DFT results

At the r²SCAN+rVV10 level, Pt₃AlO₈ [R-3m] shows a net μ_spin (SOC) of 0.81 μB per formula unit.